Calculated properties

Calculations on pyrite-type palladium diarsenide with anisotropic Eliashberg theory in PBEsol yield an anisotropic Eliashberg Tc of 0.0 K.
With anisotropic Eliashberg theory in PBEsol, we obtain for rhombohedral ZnAl (R-3m) an anisotropic Eliashberg Tc of 0.6 K.
With anisotropic Eliashberg theory in PBEsol, we obtain for spinel CuRh2S4 an anisotropic Eliashberg Tc of 3.7 K. Experiment gives it a superconducting temperature of 4.8 K.
With anisotropic Eliashberg theory in PBEsol, we obtain for tetragonal In4SbS3 (I4/mmm) an anisotropic Eliashberg Tc of 7.8 K.